Relaxed structures from a DFT study of the gas-phase protolysis Ir(acac)(cod) + HN(CH3)2 → Ir(N(CH3)2)(cod) + Hacac; Hacac: acetylacetone (enol), acac: acetylacetonate, cod: 1,5-cyclooctadiene

They can include metastable forms and fragments. Learned potentials proposed many of the starting structures.

A free molecule (10 C, 18 H, 1 Ir and 1 N atoms, singlet), relaxed in ωB97X-D3(BJ):
30
pbc="F F F"
Ir -0.744 0.285 0.277
C -1.777 2.664 1.224
H -1.554 3.599 0.67
H -2.284 2.938 2.169
H -2.53 2.1 0.626
N -0.609 1.836 1.438
C 0.506 2.544 2.011
H 0.255 2.955 3.007
H 0.836 3.396 1.38
H 1.364 1.867 2.14
C -1.293 -1.697 -0.174
H -2.32 -1.931 0.141
C -1.143 -0.953 -1.387
H -2.079 -0.636 -1.871
C 0.041 -1.129 -2.336
H 0.453 -2.145 -2.24
H -0.303 -1.048 -3.379
C 1.121 -0.069 -2.061
H 0.927 0.821 -2.681
H 2.128 -0.43 -2.342
C 1.103 0.382 -0.611
H 1.572 1.362 -0.447
C 1.115 -0.526 0.519
H 1.589 -0.152 1.436
C 1.168 -2.047 0.362
H 1.752 -2.475 1.191
H 1.721 -2.301 -0.556
C -0.243 -2.667 0.348
H -0.526 -2.936 1.378
H -0.245 -3.609 -0.231

The reactants' complex (15 C, 26 H, 1 Ir, 1 N and 2 O atoms, singlet), relaxed in ωB97X-D3(BJ):
45
pbc="F F F"
Ir 0.349 0.171 -0.013
C -3.654 1.891 0.991
H -3.382 2.948 1.136
H -4.622 1.841 0.474
H -3.74 1.436 1.99
C -2.541 1.21 0.222
O -1.468 1.039 0.855
C -2.785 0.844 -1.129
H -3.779 1.068 -1.518
C -1.862 0.326 -2.051
C -2.298 0.132 -3.486
H -1.699 0.796 -4.129
H -2.08 -0.902 -3.795
H -3.364 0.347 -3.639
O -0.654 -0.017 -1.827
C 1.441 -0.29 1.709
H 0.801 -0.743 2.474
C 1.347 1.122 1.567
H 0.584 1.619 2.177
C 2.538 1.992 1.169
H 2.503 2.936 1.735
H 3.473 1.496 1.472
C 2.524 2.268 -0.34
H 3.547 2.414 -0.734
H 1.978 3.206 -0.533
C 1.794 1.158 -1.075
H 1.416 1.463 -2.061
C 2.119 -0.261 -0.95
H 1.989 -0.857 -1.864
C 3.237 -0.756 -0.026
H 4.038 -0.002 0.04
H 3.711 -1.65 -0.46
C 2.689 -1.094 1.373
H 2.409 -2.16 1.402
H 3.461 -0.962 2.154
C -1.404 -2.056 1.771
H -0.522 -2.418 2.319
H -1.776 -1.149 2.267
H -2.179 -2.844 1.813
N -1.02 -1.734 0.397
H -1.851 -1.433 -0.102
C -0.442 -2.882 -0.307
H -1.104 -3.768 -0.282
H 0.516 -3.143 0.166
H -0.243 -2.602 -1.35
